Simulation summary

We ran HSE06 hybrid DFT on Ir1 Na2 O3 (C2/m, No. 12) and found that its calculated E_gap is 1.06 eV. Measurements on Ir1 Na2 O3 (C2/m) find an optical gap of 0.34 eV (onset of Mott gap, approximate).